First-principles data

a B2 VRu(110) slab (10.5 Å thick film) was studied in WC (remark: doubtful: it includes the strain energy of another functional's geometry), where its surface energy γ equals 2.55 J/m^2. Within PBEsol+SOC, a substitutional Se impurity (Se(Si)) in hexagonal diamond silicon (site fraction 1/36) is found to have a calculated highest occupied to lowest unoccupied eigenvalue gap of 0.000 eV. Within optB86b-vdW, the neutral F vacancy (V(F)) in cubic Na3PoF (Pm-3m, No. 221) (40-atom supercell, referenced to the pure elements) (remark: doubtful: it includes the strain energy of another functional's geometry) is found to have a formation energy of 6.17 eV. monoclinic TaRuNiSi3 (Cm, No. 8) was studied in GGA-PBEsol, where its N(E) within ~0.4 eV of E_F equals 0.389 states/eV per atom. Substitutional Ru on the Bi site (Ru(Bi)) in anti-ThCr2Si2-type La2BiO2 (site fraction 1/5) was studied in PET-OMat-S (machine-learned potential), where its ΔE_sub equals 3.90 eV. Within HSE, a neutral Cu vacancy in Hf4CuZn (P4/mcc) (24-atom cell, from the pure elements) (remark: doubtful: it includes the strain energy of another functional's geometry) is found to have a formation energy of 1.07 eV. rhombohedral SnSbAs2 (R3m, No. 160) was studied in r²SCAN, where its N(E) within ~0.4 eV of E_F equals 0.398 states/eV per atom. The (010) facet of monoclinic FeTa2O6 (iron(II) tantalate) (C2/m, No. 12) (3.8 Å thick film) was studied in GGA-PBEsol, where its electron affinity equals 4.20 eV.